tialite (aluminium titanate), Sb on the Ti site (Sb(Ti)), substituted fraction x = 1/6; HSE06; computed widest band gap in the vicinity of the Fermi level: 3.597 eV; computed electronic gap between occupied and empty levels: 1.071 eV; net spin magnetic moment per cell: 1 μB; largest on-site spin moment: 0.361 μB
Sc4PS4 (110) surface (I4/m, no. 87), 17.3-Å-thick slab; r2SCAN; work function Φ: 3.64 eV
Ca3MgPd8 (Cm), neutral Pd vacancy (site 4 of 4), 36-atom cell, from the pure elements; PBEsol; E_form: 1.79 eV
cubic perovskite strontium metasilicate, Nb on the Si site (Nb(Si)), x_Nb = 7.14%; r2SCAN; a: 3.689 Å; average of the 6 shortest interatomic distances from the doping site: 2.016 Å; change in cell volume per atom: 2.586 %
avogadrite (potassium fluoroborate) (Pnma, no. 62), (010) facet, 8.2-Å-thick slab; LDA; conduction band minimum below the vacuum level: 1.88 eV
FeCo4 (R-3m, no. 166); SevenNet-l3i5 (machine-learned potential); single-crystal elastic constant C44: 55.00 GPa; VRH Poisson's ratio: 0.362; aggregate compressional wave velocity VP: 5.052 km s⁻¹; isotropic aggregate VS: 2.353 km s⁻¹; elastic-constant Debye temperature TD: 357.4 K
Nb5Cr4Al (P4/mmm, no. 123); r2SCAN; enthalpy of formation: 0.09 eV/atom
Cs2NaScH6 (110) surface (Fm-3m, no. 225), 12.5-Å-thick slab; PBEsol; surface energy: 0.32 J/m2
Co2Al5 (P6_3/mmc, no. 194), In on the Al site (In(Al)) (next to 10 Al and 3 Co), substituted fraction x = 1/20; LDA; electronic density of states near the Fermi level (within about 0.4 eV): 0.294 states/eV per atom
ScPtNiSn (F-43m, no. 216), neutral Ni-on-Sn antisite defect (Ni(Sn)), 32-atom supercell, elemental reference states; HSE06 (remark: doubtful: it includes the strain energy of another functional's geometry); E_form: 1.81 eV
rock-salt InAs (Fm-3m), Zr substituting for In, 1 in 16; PBEsol; a: 5.649 Å; average of the 6 shortest interatomic distances from the doping site: 2.762 Å; change in cell volume per atom: -0.361 %
In2AlPAs2 (P3m1, no. 156), neutral P vacancy (V(P)) (next to 3 Al and 1 In), 48-site supercell; HSE06 (remark: doubtful); net spin magnetic moment per cell: 0.500 μB; largest on-site spin moment: 0.034 μB
MgB2C2 (Pnnm, no. 58); HSE06; computed widest band gap in the vicinity of the Fermi level: 2.251 eV; computed electronic gap between occupied and empty levels: 2.251 eV
Nb5Mn4Ru (P4/mmm), (110) surface, 6.5 Å film; PBEsol; surface energy: 2.78 J/m2
fcc Ir (Fm-3m), Co substituting for Ir, 1 in 27; PBEsol; substitution energy: 0.14 eV
GaBN2 (11-20) surface (P3m1, no. 156), 4.3-Å-thick slab; AM05 (remark: doubtful: it includes the strain energy of another functional's geometry); surface energy: 1.22 J/m2